At the transition-state theory on rev-vdW-DF2//r2SCAN+rVV10 (no better than guessing on published processes) level, the initial uptake of tricarbonyl(1,3-cyclohexadiene)ruthenium after the inhibitor aniline (100 Pa; a full layer wherever it stays) on bare Ru(0001) versus amorphous SiO2 with 4.1 OH per nm² (precursor at 10 Pa) (remark: this method missed its lab check on sticking probabilities; first steps on ideal surfaces, not a film's selectivity; one patch of a glass that a learned potential made; the limits are for a further step that takes 1 s or no time; the slab has a lower form; this approach missed its lab check on selectivity; uptake on Ru(0001) is rough; uptake on SiO2 may be too low) shows a lower bound on the uptake rate on Ru(0001) relative to that on SiO2 at 150 °C, as log10 of 5.1, a lower bound on the uptake rate on Ru(0001) relative to that on SiO2 at 250 °C, as log10 of 5.2, a lower bound on the uptake rate on Ru(0001) relative to that on SiO2 at 350 °C, as log10 of 5.3, an upper limit of log10(R_Ru(0001)/R_SiO2) for uptake at 150 °C of 14.5, an upper limit of log10(R_Ru(0001)/R_SiO2) for uptake at 250 °C of 14.6 and an upper limit of log10(R_Ru(0001)/R_SiO2) for uptake at 350 °C of 12.9.